Simulation summary

simmonsite (Na2LiAlF6); r2SCAN+rVV10; εs 6
Cd2P3I in C2/c, monoclinic; r2SCAN+rVV10; εs 16
PbSnO3 (lead metastannate) in R3c, rhombohedral; PBEsol; εs 51; vs measured: PbSnO3 (phase not stated): static permittivity = 12 (ceramic, 293 K, at 1 MHz, high dielectric loss)
CaBe2As2 in P-3m1, trigonal; HSE06+D3; εs 13
NbOCl3 (niobium oxytrichloride) in P-42_1m, tetragonal; r2SCAN+rVV10; εs 7
KGaSe2 in I4/mcm; r2SCAN+rVV10; εs 8
LaZnGeI in P-3m1, trigonal; r2SCAN+D4; εs 15
orthorhombic perovskite YGaO3; r2SCAN; εs 19